gas-phase abstraction pathway from WF6 + CH3 to WF5 + CH3F / PBE0-D3(BJ)//ωB97X-D3(BJ) (remark: the same calculation in ωB97M-V missed its lab check on activation energies; strong spin-orbit coupling is left out) / enthalpy of activation at 298 K (doublet pathway, from separated reactants): 55.4 kJ mol⁻¹
gas-phase reaction MgEt2 → MgHEt + C2H4 / CCSD(T)//PBE0-D3(BJ) (remark: not checked against measurements) / HTS − H_reactants at 298 K, single step: 138.1 kJ mol⁻¹
protolytic elimination of CH3CHCH2 from Rh(CH2CHCH2)(CO)2 + HCOOH to form Rh(HCOO)(CO)2 in the gas phase / r2SCAN-D4//ωB97X-D3(BJ) (remark: the same calculation in ωB97M-V missed its lab check on activation energies; part of the path wasn't followed, so the barrier may be higher) / singlet TS enthalpy relative to isolated reactants (T = 298 K): 37.9 kJ mol⁻¹
formation of WH(SiH3O)F4 from WOF4 and SiH4 via gas-phase addition / PW6B95-D3(BJ)//ωB97X-D3(BJ) (remark: not checked against measurements) / singlet TS enthalpy relative to isolated reactants (T = 298 K): 100.9 kJ mol⁻¹
the gas-phase oxidative addition PtCl2(CO)2 + H2 → PtH2Cl2(CO)2 / PW6B95-D3(BJ)//ωB97X-D3(BJ) (remark: the same calculation in ωB97M-V missed its lab check on activation energies) / singlet TS enthalpy relative to isolated reactants (T = 298 K): 141.2 kJ mol⁻¹
vapor-phase conversion of Si(CH3)4 and Si2H6 into SiH(CH3)3 and CH3SiH2SiH3 by exchange of ligands / r2SCAN-D4//ωB97X-D3(BJ) (remark: not checked against measurements) / singlet TS enthalpy relative to isolated reactants (T = 298 K): 283.3 kJ mol⁻¹
gas-phase reaction AlH2(nPr) → AlH + C3H8 / ωB97M-V//PBE0-D3(BJ) (remark: not checked against measurements) / HTS − H_reactants at 298 K, single step: 252.3 kJ mol⁻¹ / one-step Gibbs energy of the transition state relative to the reactants at 298 K and 1 bar: 258 kJ mol⁻¹ / one-step Gibbs energy of the transition state relative to the reactants at 500 K and 1 bar: 261 kJ mol⁻¹ / one-step Gibbs energy of the transition state relative to the reactants at 700 K and 1 bar: 265 kJ mol⁻¹
gas-phase reaction SbMe3 + NH3 → SbMe2(NH2) + CH4 / ωB97M(2)//PBE0-D3(BJ) (remark: not checked against measurements; the barrier from the reactants' complex may be much higher) / apparent enthalpy barrier of the single step at 298 K, relative to infinitely separated reactants: 198.9 kJ mol⁻¹
gas-phase reaction Zn(NiPr2)2 → ZnH(NiPr2) + iPrN=CMe2 / ωB97M-V//PBE0-D3(BJ) (remark: not checked against measurements) / HTS − H_reactants at 298 K, single step: 168.2 kJ mol⁻¹ / one-step Gibbs energy of the transition state relative to the reactants at 298 K and 1 bar: 170 kJ mol⁻¹ / one-step Gibbs energy of the transition state relative to the reactants at 500 K and 1 bar: 170 kJ mol⁻¹ / one-step Gibbs energy of the transition state relative to the reactants at 700 K and 1 bar: 170 kJ mol⁻¹
protolytic ligand substitution of MoF6(g) with (CH3)2NNH2(g) that produces Mo(CH3N(CH3)NH)F5(g) and releases HF(g) / ωB97M-V//ωB97X-D3(BJ) (remark: this method missed its lab check on activation energies) / singlet TS enthalpy relative to isolated reactants (T = 298 K): 27.2 kJ mol⁻¹
gas-phase reaction Hf(CH3)2Cp2 + SiH(OSiH3)3 → Hf(Si(OSiH3)3)(CH3)2Cp + CpH, second reactant: a molecular model of a hydride; surface modeled: silica / PBE0-D3(BJ)//ωB97X-D3(BJ) (remark: not checked against measurements) / singlet TS enthalpy relative to isolated reactants (T = 298 K): 209.7 kJ mol⁻¹
gas-phase reaction InH2(OiPr) → InH3 + Me2CO / CCSD(T)//PBE0-D3(BJ) (remark: not checked against measurements) / HTS − H_reactants at 298 K, single step: 99.8 kJ mol⁻¹
gas-phase oxidative addition RhCp + H2O → RhHCp(OH) / CCSD(T)//ωB97X-D3(BJ) (remark: the same calculation in ωB97M-V missed its lab check on activation energies; its basis overbinds saddles with such heavy atoms, so the barrier is probably too low) / ΔH‡ (298 K, triplet path, vs. separated reactants): 34.0 kJ mol⁻¹
the gas-phase reaction SiMe2Cl2 + HF → SiMeFCl2 + CH4 / ωB97M-V//PBE0-D3(BJ) (remark: not checked against measurements; the barrier from the reactants' complex may be much higher) / apparent enthalpy barrier of the single step at 298 K, relative to infinitely separated reactants: 151.1 kJ mol⁻¹ / GTS − ΣG(separated reactants) at 298 K and 1 bar, one step: 193 kJ mol⁻¹ / GTS − ΣG(separated reactants) at 500 K and 1 bar, one step: 223 kJ mol⁻¹ / GTS − ΣG(separated reactants) at 700 K and 1 bar, one step: 253 kJ mol⁻¹
the gas-phase protolysis HfCl4 + HI → HfCl3I + HCl / ωB97M-V//ωB97X-D3(BJ) (remark: this method missed its lab check on activation energies) / singlet TS enthalpy relative to isolated reactants (T = 298 K): 40.9 kJ mol⁻¹
vapor-phase conversion of Ni(CH2CHCH2)2 and Si2H6 into NiH(CH2CHCH2) and CH2CHCH2SiH2SiH3 by exchange of ligands / PW6B95-D3(BJ)//ωB97X-D3(BJ) (remark: not checked against measurements; the saddle lies below the separated products) / singlet TS enthalpy relative to isolated reactants (T = 298 K): 66.3 kJ mol⁻¹
gas-phase reaction Mo((CH3)3CN)2Cl2 → Mo((CH3)3CN)(NH)Cl2 + CH3C(CH2)CH3 / PBE0-D3(BJ) (remark: the same calculation in ωB97M-V missed its lab check on main-group barriers) / transition-state enthalpy relative to reactants at 298 K, one step: 239.2 kJ mol⁻¹ / activation entropy at 298 K and 1 bar (one step): 24 J/(mol K)
gas-phase protolysis Ni(CH2CHCH2)Cp + CH3OH → Ni(CH3O)Cp + CH3CHCH2 / ωB97M-V//ωB97X-D3(BJ) (remark: this method missed its lab check on activation energies; spin-contaminated) / singlet TS enthalpy relative to isolated reactants (T = 298 K): 67.8 kJ mol⁻¹
the gas-phase abstraction ScBr3 + SiH3 → ScBr2 + SiH3Br / ωB97M-V//ωB97X-D3(BJ) (remark: this method missed its lab check on activation energies; the saddle lies below the separated products) / enthalpy of activation at 298 K (doublet pathway, from separated reactants): -36.7 kJ mol⁻¹
formation of Mo(OH)F4I from MoOF4 and HI via gas-phase addition / PW6B95-D3(BJ)//ωB97X-D3(BJ) (remark: not checked against measurements) / singlet TS enthalpy relative to isolated reactants (T = 298 K): 110.9 kJ mol⁻¹
gas-phase reaction of Mo(N(CH3)2)4 with SiH4 to form Mo(N(CH3)2)3(SiH3) and HN(CH3)2 / ωB97M-V//ωB97X-D3(BJ) (ωB97X-V for some structures) (remark: not checked against measurements) / singlet TS enthalpy relative to isolated reactants (T = 298 K): 117.7 kJ mol⁻¹
gas-phase reaction Ru(EtCp)Et(CO)2 + SiH4 → Ru(EtCp)H(CO)2 + SiH3Et / ωB97M(2)//PBE0-D3(BJ) (remark: not checked against measurements; oxidative addition wasn't searched) / apparent enthalpy barrier of the single step at 298 K, relative to infinitely separated reactants: 310.3 kJ mol⁻¹
gas-phase abstraction pathway from SiH2I2 + SiH3 to SiH2I + SiH3I / PW6B95-D3(BJ)//ωB97X-D3(BJ) (remark: the same calculation in ωB97M-V missed its lab check on activation energies) / enthalpy of activation at 298 K (doublet pathway, from separated reactants): 6.0 kJ mol⁻¹
protolytic elimination of HF from WF6 + HCOOH to form W(HCOO)F5 in the gas phase / PW6B95-D3(BJ)//ωB97X-D3(BJ) (ωB97X-V for some structures) (remark: the same calculation in ωB97M-V missed its lab check on activation energies) / singlet TS enthalpy relative to isolated reactants (T = 298 K): 55.8 kJ mol⁻¹
the gas-phase reaction SiCl3OCH3 → SiHCl3 + HCHO / rev-vdW-DF2//PBE0-D3(BJ) (remark: the same calculation in ωB97M-V missed its lab check on main-group barriers) / transition-state enthalpy relative to reactants at 298 K, one step: 308.8 kJ mol⁻¹
gas-phase reaction Cu(Me-amd)2 + H2O → Cu(OH)(Me-amd) + HMe-amd, Me-amd: N,N'-dimethylacetamidinato / r2SCAN-D4//PBE0-D3(BJ) (remark: not checked against measurements; the saddle lies below the separated products; the reactants first form a complex; the barrier from the reactants' complex may be much higher) / apparent enthalpy barrier of the single step at 298 K, relative to infinitely separated reactants: -13.2 kJ mol⁻¹
formation of OsO2(NH2O)(OH) from OsO4 and NH3 via gas-phase addition / ωB97M-V//ωB97X-D3(BJ) (remark: not checked against measurements) / singlet TS enthalpy relative to isolated reactants (T = 298 K): 153.9 kJ mol⁻¹
gas-phase reaction SiH3(NsBu2) → SiH(NsBu2) + H2 / PBE0-D3(BJ) (remark: the same calculation in ωB97M-V missed its lab check) / HTS − H_reactants at 298 K, single step: 234.6 kJ mol⁻¹ / entropy of activation at 298 K and 1 bar (one step): -7 J/(mol K)
the gas-phase silylation HfF4 + Si2H6 → Hf(SiH3)F3 + SiH3F / ωB97M-V//ωB97X-D3(BJ) (remark: not checked against measurements) / singlet TS enthalpy relative to isolated reactants (T = 298 K): 132.3 kJ mol⁻¹
the gas-phase protolysis MoF6 + CH3CH(CH3)OH → Mo(CH3CH(CH3)O)F5 + HF / r2SCAN-D4//ωB97X-D3(BJ) (remark: the same calculation in ωB97M-V missed its lab check on activation energies) / singlet TS enthalpy relative to isolated reactants (T = 298 K): 24.0 kJ mol⁻¹
gas-phase reaction MoCl4(thf)2 + SiH4 → MoHCl3(thf)2 + SiH3Cl, thf: tetrahydrofuran / PBE0-D3(BJ) (remark: not checked against measurements; oxidative addition wasn't searched) / apparent enthalpy barrier of the single step at 298 K, relative to infinitely separated reactants: 77.5 kJ mol⁻¹ / entropy of the transition state relative to the separated reactants at 298 K and 1 bar, single step: -145 J/(mol K)
the gas-phase reaction Hf(iPr)Cl3 → HfHCl3 + propene / CCSD(T)//PBE0-D3(BJ) (remark: not checked against measurements) / HTS − H_reactants at 298 K, single step: 128.3 kJ mol⁻¹